DFT results

Ga₃PAsSb [#156] was studied in PBEsol, where its elastic stiffness coefficient c33 equals 136.9 GPa, its elastic stiffness coefficient c44 equals 34.90 GPa, its Poisson's ratio νH in the Hill approximation equals 0.252, its empirically estimated Vickers hardness equals 5.853 GPa, its aggregate compressional wave velocity VP equals 4.784 km s⁻¹ and its polycrystalline transverse sound velocity equals 2.755 km s⁻¹.
Within PBEsol, Cu₃SbTe₃S [#160] is found to have an enthalpy of formation of -0.05 eV/atom.
Within PBEsol, ordered Cs₀.₅Rb₀.₅NaS [#99] is found to have a bulk modulus B of 24 GPa.
SrCaNI [#164] ((0001) biaxial strain, ε∥ = -1.5%, ε⊥ = 0) was studied in PBEsol, where its static dielectric constant equals 14.8.